Computed values

Formula	Space group	System	Method	Remark	Result
PH2_ads → PH_ads + H_ads on aluminum-terminated NiAl(100)	-	-	RPBE//rev-vdW-DF2	not checked against measurements	energy of reaction with all species adsorbed separately -0.79 eV
RuO4 adsorbed on bare monoclinic HfO2(001)	-	coverage 0.95 per nm², intact	ωB97M-V//r²SCAN+rVV10	not checked against measurements; the surface is metastable, as it has a lower form; a bond of the surface opens	E_ads (negative for stable adsorption) -4.13 eV
the reaction SiCl* → Cl* + Si* on Si-terminated NiSi2(111) precovered with 15.6 Si per nm²	-	1.15 nm² cell	harmonic transition-state theory on RPBE//rev-vdW-DF2	the surface itself rearranges; the barrier may be too high, as the path starts above the reactants' lowest state	log10 k_fwd (s⁻¹) at 200 °C 2.1; log10 k_fwd (s⁻¹) at 300 °C 4.0; log10 k_fwd (s⁻¹) at 400 °C 5.3; log10 k_b (s⁻¹ per site, unit coverages) at 300 °C 5.9
wurtzite AlN	P63mc	Cr on Al's site, charge -1, spin 2, about C3v symmetry, nucleus: Al with 4 N at 1.88 to 1.90 Å, 5.36 Å from the atom with the most spin, mean of 6 alike	r²SCAN on HSE06 geometries	-	²⁷Al C_Q 1.93 MHz; Voronoi spin population of the atom 0.001 electrons
anatase titanium(IV) oxide	No. 141	oxygen-site selenium	r²SCAN with HSE06 band edges	such peaks were too low in GaN	emission peak energy for radiative electron capture in charge state +5 0.78 eV
freestanding (110)-oriented rutile TiO2 (P42/mnm) film 6 cation layers thick	-	2×1 cell, bare, doped with 2 Y for Ti and 1 O vacancy per 38 Å² cell, dopants in the middle layers	LDA on r²SCAN+rVV10 geometries	not checked against measurements	solution energy (taking up bixbyite Y2O3 and giving off rutile TiO2) 0.796 eV per Y; unsigned change in vacuum-level step relative to the undoped film 0.67 eV
ordered AlSb0.75As0.25	No. 215	manganese in an interstitial position, an ordered alloy	r²SCAN+rVV10 with HSE06 band edges	a lower state may be missing; such peaks were too low in GaN	luminescence peak if a centre of charge +1 captures a hole radiatively 0.72 eV
interstitial Zn near the a-HfO2/a-InGaZn4O7 interface	-	7.1 Å into the amorphous InGaZn4O7 from interface 2, bonded to 4 O + 1 Zn at charge +2	TASK	one site in one model; shallow levels aren't counted	q for E_VBM ≤ E_F ≤ E_CBM in a-InGaZn4O7 2 e
W on Si's site near the interface of SiO2 on Si(001) (model 3)	-	1.4 Å into the amorphous SiO2 from interface 2, at a site bonded to 4 O	TASK	one site in one model; one charge is only metastable; includes a wider rearrangement of the stack; the same calculation in HSE06 missed its lab check	E_t − E_v (0/-1), Si 1.37 eV
RhSi (rhodium monosilicide)	No. 62	silicon-site magnesium	optB86b-vdW on r²SCAN geometries	not checked against measurements	Mg impurity formation energy, referenced to bulk Mg and bulk Si 1.35 eV
ZrN (zirconium(III) nitride)	No. 225	zirconium-site magnesium	DFT (r2SCAN)	not checked against measurements	Mg impurity formation energy, referenced to bulk Mg and bulk Zr 1.18 eV
Nb	Im-3m	free-standing 1.82 nm thick (111) film, 19 atomic layers	PBEsol on rescaled r²SCAN geometries	not checked against measurements	formation energy per atom relative to the parent bulk crystal at 0 K 0.321 eV atom⁻¹; excess energy normalized by the nominal surface area at 0 K 2.61 J m⁻²
substitutionally doped 2H-MoTe2 (P63/mmc, Se on Te, site fraction 6.25%, N_Se = 1.6×10²¹ cm⁻³)	-	bulk layered crystal, periodic array of neutral dopants, at the undoped r2SCAN+rVV10 lattice, no spin-orbit coupling	r²SCAN on r²SCAN+rVV10 geometries	the same calculation in HSE06 missed its lab check	theoretical change in the gap between the host-like VBM and CBM on doping -0.015 eV
C transport along the Σ9 (114) symmetric [1-10]-tilt grain boundary in face-centered cubic Rh	-	-	DFT (r2SCAN)	this method missed its lab check	energy penalty for substitutional occupancy by C relative to its most stable state there 1.17 eV; energy of interstitial C above the most favourable C configuration there 0.00 eV
C	Fd-3m	Au on C's site, charge -1, spin 1, about C3v symmetry, nucleus: C with 4 C at 1.52 to 1.55 Å, 3.94 Å from the atom with the most spin, mean of 6 alike	hybrid DFT (HSE06)	-	isotropic HFCC for ¹³C 18.2 MHz; axial component b of the carbon-13 hyperfine tensor (A∥ = a + 2b) 1.81 MHz; Voronoi spin population of the atom 0.030 electrons; PAW-sphere s spin population of the atom 0.005 electrons; spin-up minus spin-down p occupation in the atom's PAW sphere 0.017 electrons
TaAl3 (tantalum trialuminide)	No. 139	D022 structure, in biaxial tension in (100), equal strains in the plane, free along its normal	DFT-PBEsol	-	mean in-plane true stress σ_∥ (biaxial ε = 0.8%) 2.19 GPa; mean in-plane true stress σ_∥ (biaxial ε = 2%) 5.17 GPa; mean in-plane true stress σ_∥ (biaxial ε = 4%) 9.32 GPa; mean in-plane true stress σ_∥ (biaxial ε = 6%) 12.4 GPa; mean in-plane true stress σ_∥ (biaxial ε = 8%) 14.5 GPa